Calculated properties

| Crystal | Case | Functional | Near-Fermi-level density of states (DOS, window half-width ≈ 0.2 eV) [states/eV per atom] | Spin polarization P close to the Fermi level [%] | Maximum spin magnetic moment on a single atom [μ_B] |
|---|---|---|---|---|---|
| cubic perovskite lanthanum cobaltate | at a pressure of 1.5 GPa | PBEsol | 0.825 | -78.94 | 1.213 |